First-principles data

* substitutional Te on Ge or Si sites at the Si0.5Ge0.5/Ge(001) interface, 1.55×10¹⁴ per cm²: HSE06 hybrid DFT (remark: the alloy is an ordered stand-in) solute segregation energy ΔE_seg referenced to a bulk-like site in Ge -0.19 eV, E(solute at interface) − E(solute in bulk Si0.5Ge0.5) 0.07 eV, partitioning energy (bulk Si0.5Ge0.5 minus bulk Ge) -0.26 eV
* orthorhombic MoO3(100) with a cubic SrTl(110) overlayer: r2SCAN+rVV10 with HSE06 band edges (remark: this method failed a lab check: a barrier's change between two metals on one substrate) Schottky barrier Φn 0.24 eV, Schottky barrier Φp 2.96 eV